Calculated properties

At the r2SCAN+rVV10 level, the reaction H* + H* → H2(g) (recombinative desorption) at two top atoms that face each other across a trough (In-H and P-H) on otherwise bare InP(110) (1.47 nm² surface cell) (remark: not checked against measurements) shows a reaction energy (to the separated products) of -0.06 eV, a reaction energy (to the adsorbed products, before desorption) of -0.16 eV and a desorption energy of the gaseous product of 0.10 eV.
According to rev-vdW-DF2 on r2SCAN+rVV10 geometries, one H2O molecule on free-standing monolayer h-BN with a four-atom hole (one N and its three neighbours) whose 6 rim atoms each carry one H (remark: r2SCAN+rVV10 missed its lab check on the few such cases measured; partly strain, at r2SCAN+rVV10's lattice constant) has an energy relative to the free gas (at the transition state for passing through) of 0.54 eV and a barrier to pass through the sheet from its physisorption well of 0.90 eV.
According to HSE06, the arsenic interstitial (As_i) in orthorhombic antimony triselenide (remark: a lower state may be missing; a charge may not be stable; this method missed its lab check) has a transition level above valence band (-1/-3) of 1.32 eV and a transition level below conduction band (-1/-3) of 0.12 eV.
According to r2SCAN+rVV10, the band of the bend of OH bonded to B (mixed with the Si-O stretch of O bonded to B and Si; B-O stretch of O bonded to B and Si; the highest in wavenumber of 3 such; one mode per cell) at the reacting site before the step B-O-H* + Hf(NMe2)4 → B-O-Hf(NMe2)3* + HNMe2 (earlier: BCl3 binds at O-H and loses Cl as HCl, then H2O replaces the grafted group's Cl with OH, releasing HCl (twice)) on hydroxylated (101) face of α-cristobalite SiO2 with 4.9 OH nm⁻² present as single silanols (cell area 1.6 nm²) (remark: such values missed their lab check in r2SCAN+rVV10) has a harmonic wavenumber of 1102 cm-1 and a harmonic wavenumber with D in place of H of 1059 cm-1.
At the rev-vdW-DF2 level, the reaction H2O* → OH* + H* on Al/Cu-terminated θ-CuAl2(101) shows a O-H distance in the transition state (breaking bond) of 1.39 Å, a magnitude of the transition state's imaginary frequency (rigid slab) of 1198 cm-1, a net Bader charge on the adsorbate in the transition state of -0.62 e and a zero-point correction to the forward barrier of -0.20 eV.
At the r2SCAN+rVV10 level, boron and gadolinium co-doped AlN, rocksalt phase, at 4.17% and 4.17% of the cation sites, respectively (stress-free, Al44B2Gd2N48 SQS supercell, one configuration) shows a volume per cation site of 17.24 Å³.
According to HSE06, the chlorine–oxygen complex (Cl_O–O_i) in m-zirconium dioxide (charge -2, spin 1/2, on the O site with 3 Zr at a mean 2.09 Å, about C1 symmetry, nucleus: Cl with 4 Zr at 2.46 to 2.79 Å and 6 O at 2.52 to 2.81 Å, part of the defect, 2.48 Å from the atom with the most spin) (remark: the isotropic part lacks core polarization; in a test radical the isotropic part was over 25% off the all-electron value) has an isotropic ³⁵Cl hyperfine coupling a of -3.81 MHz and an axial ³⁵Cl hyperfine coupling b (A∥ = a + 2b) of -0.45 MHz.
According to HSE06, an O vacancy in amorphous In-Sn oxide (In:Sn = 1:1) (mean over 5 sites with 2 In + 1 Sn around the O site) (remark: a learned potential made the glass; probably too shallow; leaves out levels buried in the valence band; some of its traps are shallow in r2SCAN, and may ionise in a larger cell) has a filled Kohn-Sham defect level relative to the conduction band minimum (charge 0) of -0.94 eV.
According to r2SCAN with HSE06 band edges, gold incorporated on the scandium sublattice (Au_Sc) in cubic scandia (Wyckoff 24d, CN = 6 (O), d_avg = 2.12 Å, μi = μi(elemental phase)) (remark: not checked against measurements) has a formation energy with Fermi level in mid gap of 10.22 eV and a most stable charge with Fermi level in mid gap of 0.00 e.
At the ωB97M-V//ωB97X-D3(BJ) level, the gas-phase silylation MoO2(acac)2 + SiH2Cl2 → MoO2(SiHCl2)(acac) + Hacac (Hacac: acetylacetone (enol), acac: acetylacetonate) (remark: not checked against measurements; a species has a lower, rearranged form) shows a reaction enthalpy at 298 K of 82.9 kJ/mol, a Gibbs energy of reaction at 100 °C and 1 bar of 72.0 kJ/mol, a Gibbs energy of reaction at 200 °C and 1 bar of 69.4 kJ/mol, a Gibbs energy of reaction at 300 °C and 1 bar of 66.9 kJ/mol and a Gibbs energy of reaction at 400 °C and 1 bar of 64.5 kJ/mol.
At the PBEsol on r2SCAN+rVV10 geometries level, a polar tetragonal (P4mm) PbTiO3(001) slab between the (001) faces of two short-circuited gold electrodes (16 cation planes thick, TiO2 bottom and PbO top terminations, fcc Au coherently strained to the film, atomically sharp monodomain model, upward polarization (toward the top interface)) (remark: not checked against measurements; the electrode is strained by up to 5.7%; a band edge may be pinned at the Fermi level) shows an out-of-plane electric field in the film (negative if it opposes the polarization) of -2.3 MV/cm.
At the r2SCAN level, Ru-doped Σ9 (114)[1-10] symmetric tilt grain boundary of fcc Ir (A = 1.25 nm² per solute) (remark: not checked against measurements; the parted cell's thin grains changed as it relaxed) shows a free-surface segregation energy from a substitutional site in bulk Ir (negative if bound) (solute at its most stable site on either fracture surface) of -0.11 eV.